First-principles data

An In atom (bonded to 6 O; 2.67 Å from the defect) at interstitial H (charge +1; as a hydroxyl; nearest metals In at 2.6 Å, In at 2.7 Å, Zn at 2.7 Å, Zn at 2.8 Å and Zn at 3.0 Å) in amorphous multicomponent oxide with In, Ga and Zn cations in a mole ratio of 2:1:2 was studied in LAK on r²SCAN geometries (remark: such values missed their lab check, which had only other elements; a learned potential made the glass), where its ¹¹⁵In NQCC (C_Q) equals 143 MHz.

Within LAK on r²SCAN geometries, an In atom (bonded to 6 O; 2.52 Å from the defect) at interstitial H (charge -1; as a hydroxyl; nearest metals In at 2.5 Å, In at 2.6 Å, In at 2.6 Å, In at 2.7 Å and Zn at 3.4 Å) in amorphous multicomponent oxide with In, Ga and Zn cations in a mole ratio of 5:1:3 (remark: such values missed their lab check, which had only other elements; a learned potential made the glass; it may ionize in a larger cell; metals trap two of the electrons, and in HSE06 such forms are almost never as stable as charge +1; includes a lasting rearrangement of the glass) is found to have a ¹¹⁵In NQCC (C_Q) of 98 MHz.